| Crystal | Space group | Functional | Remark | top zone-centre optical mode [cm^-1] |
|---|---|---|---|---|
| AlGeSb | P-3m1, No. 164 | PBEsol | without LO-TO splitting | 372 |